| Crystal | Symmetry | Case | Functional | Remark | Result |
|---|---|---|---|---|---|
| sudburyite (PdSb) | P63/mmc | +4.5% biaxial strain in the (10-10) plane | PBEsol | - | N(E) within ~0.2 eV of E<sub>F</sub> 0.478 states/eV per atom |
| SSeV | - | two-dimensional (2D) nanosheet | PBE | - | N(E) within ~0.2 eV of E<sub>F</sub> 0.561 states/eV per atom; spin polarisation in the vicinity of the Fermi level -4.79 %; largest atomic spin magnetic moment 0.571 Bohr magnetons |
| ZrNbSi2 | Pmc21 | - | PBEsol | - | N(E) within ~0.2 eV of E<sub>F</sub> 0.462 states/eV per atom |
| MoN<sub>3</sub>Zr<sub>2</sub> | No. 164 | - | LDA | - | N(E) within ~0.2 eV of E<sub>F</sub> 0.494 states/eV per atom |
| AuInO<sub>2</sub> | No. 166 | -3% uniaxial deformation along [11-20] | SCAN | - | N(E) within ~0.2 eV of E<sub>F</sub> 0.101 states/eV per atom |
| perovskite MoO<sub>3</sub>Sr | No. 221 | - | r²SCAN+SOC | - | N(E) within ~0.2 eV of E<sub>F</sub> 0.352 states/eV per atom |
| GeNiPt<sub>3</sub>Si<sub>3</sub> | No. 6 | - | r²SCAN+rVV10 | - | N(E) within ~0.2 eV of E<sub>F</sub> 0.254 states/eV per atom |
| WHfC2 | P-6m2 | - | SCAN | - | N(E) within ~0.2 eV of E<sub>F</sub> 0.308 states/eV per atom; mean Fermi velocity ⟨v<sub>F</sub>⟩ 7.336 10⁵ m/s |
| hexagonal CW | No. 187 | - | r2SCAN | - | N(E) within ~0.2 eV of E<sub>F</sub> 0.130 states/eV per atom |
| Fe3Co3Pt2 | Pmmm | +0.75% uniaxial strain along [100] | LDA | - | N(E) within ~0.2 eV of E<sub>F</sub> 1.238 states/eV per atom; spin polarisation in the vicinity of the Fermi level -24.71 %; largest atomic spin magnetic moment 2.531 Bohr magnetons |
| rock-salt TiC | Fm-3m | - | revPBE | - | N(E) within ~0.2 eV of E<sub>F</sub> 0.149 states/eV per atom |
| ordered NbAs<sub>0.5</sub>P<sub>0.5</sub> | No. 44 | -0.75% uniaxial deformation along [001] | RPBE | doubtful | N(E) within ~0.2 eV of E<sub>F</sub> 0.168 states/eV per atom |
| alpha-BMo | - | - | r2SCAN | - | N(E) within ~0.2 eV of E<sub>F</sub> 0.312 states/eV per atom |
| delta′-NNb | - | - | PBE | - | N(E) within ~0.2 eV of E<sub>F</sub> 0.213 states/eV per atom; mean Fermi velocity ⟨v<sub>F</sub>⟩ 4.313 10⁵ m/s |
| zeta′-Au<sub>5</sub>Sn | - | - | rSCAN | - | N(E) within ~0.2 eV of E<sub>F</sub> 0.265 states/eV per atom |
| ordered Al<sub>0.5</sub>In<sub>0.5</sub> | No. 123 | - | PBEsol | - | N(E) within ~0.2 eV of E<sub>F</sub> 0.419 states/eV per atom; mean Fermi velocity ⟨v<sub>F</sub>⟩ 14.69 10⁵ m/s |
| CaGe<sub>2</sub>Pd<sub>2</sub> | No. 139 | (001) plane strained biaxially by +3% | PBE | - | N(E) within ~0.2 eV of E<sub>F</sub> 0.535 states/eV per atom; E(ε) − E(0) 7.231 meV per atom; mean biaxial stress (tension positive) 2.066 GPa |
| Cr3Mn3Zn2C2 | P-4m2 | - | PBE | - | N(E) within ~0.2 eV of E<sub>F</sub> 0.846 states/eV per atom; spin polarisation in the vicinity of the Fermi level 19.56 %; largest atomic spin magnetic moment 2.396 Bohr magnetons; total energy with respect to the P4mm-ordered phase -4.738 meV per atom |
| RhCu | Cmmm | at 12 GPa | revTPSS | - | N(E) within ~0.2 eV of E<sub>F</sub> 1.185 states/eV per atom; mean Fermi velocity ⟨v<sub>F</sub>⟩ 3.641 10⁵ m/s |
| A15 GeMo<sub>3</sub> | No. 223 | - | PBE | - | N(E) within ~0.2 eV of E<sub>F</sub> 0.521 states/eV per atom |
| Hf<sub>2</sub>Se<sub>4</sub>Te<sub>2</sub>Zr | No. 156 | (0001) plane strained biaxially by -1% | rev-vdW-DF2 | - | N(E) within ~0.2 eV of E<sub>F</sub> 0.228 states/eV per atom; E(ε) − E(0) 2.127 meV per atom; mean biaxial stress (tension positive) -1.261 GPa |
| WC-type MoN | - | +2.4% (0001) biaxial strain, out-of-plane dimension fixed | LDA | - | N(E) within ~0.2 eV of E<sub>F</sub> 0.558 states/eV per atom; mean Fermi velocity ⟨v<sub>F</sub>⟩ 6.051 10⁵ m/s; E(ε) − E(0) 29.00 meV per atom; mean biaxial stress (tension positive) 18.84 GPa |
| As<sub>3</sub>BiGa<sub>4</sub> | No. 25 | P = 8 GPa | PW91 | - | N(E) within ~0.2 eV of E<sub>F</sub> 0.007 states/eV per atom |
| Al<sub>2</sub>CoNi | No. 25 | -0.5% uniaxial deformation along [001] | SCAN | - | N(E) within ~0.2 eV of E<sub>F</sub> 0.501 states/eV per atom; mean Fermi velocity ⟨v<sub>F</sub>⟩ 3.746 10⁵ m/s |